With r²SCAN+rVV10, we obtain for hexagonal WN(0001) on rhombohedral Sb2Te3(0001), lattice match 2 a shortest interfacial contact distance of 2.69 Å and a potential step due to the interface dipole of 1.03 eV. Calculations on trigonal SrZn2As2(0001)/cubic GaAs(111)A, lattice match 3 with r²SCAN+rVV10 with HSE06 band edges yield a valence band step from the substrate to the film of 0.217 eV and a conduction band step from the substrate to the film of -0.00114 eV. Calculations on orthorhombic RuAs2(001)/hexagonal CuScO2(10-10) with r²SCAN+rVV10 with HSE06 band edges yield a valence band step from the substrate to the film of 1.05 eV and a conduction band step from the substrate to the film of -1.60 eV. Calculations on L12 HfIr3(100) on antiperovskite Ti3InN(100) with r²SCAN+rVV10 yield a W_sep of 5.38 J/m², a shortest interfacial contact distance of 2.17 Å and a Φ(film) − Φ(substrate) of 1.47 eV. Calculations on GaSe(0001) (P6_3/mmc) on trigonal SrZn2As2(0001) with r²SCAN+rVV10 yield a W_sep of 0.295 J/m², a shortest interfacial contact distance of 3.06 Å and a potential step due to the interface dipole of -0.299 eV. With r²SCAN+rVV10, we obtain for Fm-3m Cu(100) on Imm2 SrSi6N8(010) a shortest interfacial contact distance of 1.99 Å and a potential step due to the interface dipole of -0.344 eV. With HSE06, we obtain for Ca4As2S in No. 122 a valence band complexity factor Nv*K* from HSE06 of 0.8, a mh* in the lightest direction (HSE06) of 0.48 m_e, a HSE06 hole effective mass along the heaviest direction of 0.83 m_e, a min[E_VB1(k) − E_VB2(k)] for the top two valence bands near the VBM (HSE06) of 0.10 eV, an assured HSE06 complexity factor for holes of 0.8 and an assured m*_DOS,h (HSE06) of 0.48 m_e. With r²SCAN+rVV10, we obtain for orthorhombic Ba5Sb4(100) on cubic SrTiO3(100) a W_sep of 1.30 J/m², a shortest interfacial contact distance of 2.54 Å and a potential step due to the interface dipole of 0.544 eV. With r²SCAN+rVV10, we obtain for orthorhombic SrGd2O4(001) on cubic KCl(100) a W_sep of 0.502 J/m², a shortest interfacial contact distance of 2.75 Å and a potential step due to the interface dipole of 0.986 eV. With r²SCAN+rVV10, we obtain for P63mc GaN(11-20) on P63/mmc AgCoO2(0001) a W_sep of 1.80 J/m², a shortest interfacial contact distance of 2.06 Å and a potential step due to the interface dipole of -0.00921 eV. Calculations on rhombohedral RbErO2(0001) on orthorhombic Pb3O4(110) with r²SCAN+rVV10 yield a W_sep of 0.494 J/m², a shortest interfacial contact distance of 2.81 Å and a potential step due to the interface dipole of -2.34 eV. With r²SCAN+rVV10 with HSE06 band edges, we obtain for tetragonal BaWO4(001)/cubic Ge(100) a valence band step from the substrate to the film of -4.80 eV and a conduction band step from the substrate to the film of 0.740 eV. Calculations on orthorhombic IrGe(001) on hexagonal BN(0001) with r²SCAN+rVV10 yield a shortest interfacial contact distance of 3.14 Å and a potential step due to the interface dipole of 0.665 eV. Calculations on Td-TaIrTe4(001) on TaN(11-20) (P-6m2) with r²SCAN+rVV10 yield a W_sep of 1.24 J/m², a shortest interfacial contact distance of 2.67 Å and a Φ(film) − Φ(substrate) of -0.134 eV. Calculations on β-Ta2N(0001) on hexagonal Ti2AlC(0001) with r²SCAN+rVV10 yield a W_sep of 6.32 J/m², a shortest interfacial contact distance of 2.14 Å and a Φ(film) − Φ(substrate) of 0.0592 eV. Calculations on Pt3Cr on amorphous SiO2 with r²SCAN (remark: a learned potential made the glass) yield an eWF of 4.92 eV, a metal work function after separation from the dielectric of 4.95 eV and a work of adhesion Wad for rigid separation of 0.870 J/m². Calculations on hexagonal SrPd5(0001) on hexagonal SrIn2P2(0001) with r²SCAN+rVV10 (remark: this method failed a lab check: work of separation) yield a W_sep of 3.05 J/m². Calculations on bcc Na(110) deposited on trigonal CaMg2Bi2(0001) with r²SCAN+rVV10 with HSE06 band edges (remark: this method failed a lab check: a barrier's change between two metals on one substrate) yield an Ec − EF at the interface of 0.219 eV. With r²SCAN+rVV10, we obtain for fcc Cu(100) on cubic SrN2O6(100) (remark: this method failed a lab check: work of separation) a W_sep of 0.391 J/m². With r²SCAN+rVV10 with HSE06 band edges, we obtain for orthorhombic Na2PtO2(001)/tetragonal CuInS2(110) a valence band step from the substrate to the film of 0.599 eV and a conduction band step from the substrate to the film of 2.60 eV. With r²SCAN+rVV10 with HSE06 band edges, we obtain for tetragonal Si3Ge(110) [diamond structure (100)]/hexagonal InGaO3(0001) a valence band step from the substrate to the film of 3.51 eV and a conduction band step from the substrate to the film of 1.04 eV. With r²SCAN+rVV10 with HSE06 band edges, we obtain for cubic AlP(110)/monoclinic Bi2In4S9(001), lattice match 2 a valence band step from the substrate to the film of 0.200 eV and a conduction band step from the substrate to the film of 0.161 eV. With dielectric-dependent PBE0, we obtain for a-Y0.6Al0.4O1.5 on top of 4H-SiC (remark: a learned potential made the glass) a theoretical insulator bandgap Eg of 6.21 eV. Calculations on orthorhombic Ca2Sn(001)/cubic ZnS(100) with r²SCAN+rVV10 with HSE06 band edges yield a valence band step from the substrate to the film of 2.51 eV and a conduction band step from the substrate to the film of -0.513 eV. Calculations on cubic C(100)/monoclinic TaON(100) with r²SCAN+rVV10 with HSE06 band edges yield a valence band step from the substrate to the film of 1.63 eV and a conduction band step from the substrate to the film of 3.86 eV. With r²SCAN+rVV10, we obtain for hexagonal Sc2O2S(0001) on antifluorite Be2C(111) a W_sep of 0.531 J/m², a shortest interfacial contact distance of 1.75 Å and a potential step due to the interface dipole of -0.438 eV. Calculations on Fm-3m Cu(100) on Fm-3m SrTe(100) with r²SCAN+rVV10 with HSE06 band edges (remark: this method failed a lab check: a barrier's change between two metals on one substrate) yield an Ec − EF at the interface of 0.580 eV and an EF − Ev at the interface of 1.62 eV. Calculations on fergusonite GdNbO4(010) on orthorhombic Sr2Sn(100) with r²SCAN+rVV10 yield a W_sep of 0.901 J/m², a shortest interfacial contact distance of 2.45 Å and a potential step due to the interface dipole of 0.974 eV. Calculations on cubic BaNbO3(100) on tetragonal Pb2ZrTiO6(110) [perovskite (100)] with r²SCAN+rVV10 (remark: this method failed a lab check: work of separation) yield a W_sep of 2.74 J/m². With HSE06 + SOC, we obtain for the AlAs0.5625P0.4375/GaAs0.8125P0.1875 heterojunction on GaAs(001) a conduction band step from the first layer to the second layer of 0.217 eV, a valence band step from the second layer to the first layer of -0.671 eV, a theoretical energy gap of the first layer of 1.91 eV and a theoretical energy gap of the second layer of 1.46 eV. Calculations on cubic Y2O3(110) on cubic Gd2O3(110) with r²SCAN+rVV10 yield a W_sep of 2.99 J/m², a shortest interfacial contact distance of 2.24 Å and a potential step due to the interface dipole of 0.255 eV. Calculations on tetragonal Ti5Te4(110) on cubic RbI(100), lattice match 2 with r²SCAN+rVV10 yield a shortest interfacial contact distance of 3.15 Å and a potential step due to the interface dipole of 0.962 eV.